## MgTi (R-3m)
r2SCAN results
lowest optical phonon frequency at Γ (imaginary shown as negative): 126.2 cm^-1